Computed values

At the r²SCAN+U level, NaCu3Zn2Ru2O12 (space group Pn-3) shows a shear modulus of 82 GPa and a Young's modulus of 214 GPa. According to DFT (r2SCAN), La3Al7 (space group No. 63) has a formation energy of -0.50 eV/atom.